DFT results

r2SCAN+rVV10 gives one CH4 molecule in amorphous phase of SiO2 (lowest-energy interstitial site of one cell, centre 3.01 Å from the nearest pristine host atom, shortest contact with the host H···O 2.68 Å, static configuration) (remark: a learned potential made the glass) an overall charge on the molecule by Bader partitioning of 0.00 e, a longest molecular bond length of 1.092 Å, a maximum displacement d_max of any glass atom of 0.07 Å and a deformation energy of the glass of 0.01 eV. r2SCAN+rVV10 gives one CH4 molecule in organosilicate glass (SiCOH) in porous form (methyl:Si = 2:3, cell formula Si27C18O45H54) (at rest in the deepest energy well of a single cell, centered 2.82 Å from the closest atom of the undisturbed matrix, with a closest H–H contact of 2.53 Å) (remark: the glass is a bond-switching model) an overall charge on the molecule by Bader partitioning of 0.01 e, a longest molecular bond length of 1.093 Å, a maximum displacement d_max of any glass atom of 0.19 Å and a deformation energy of the glass of 0.01 eV.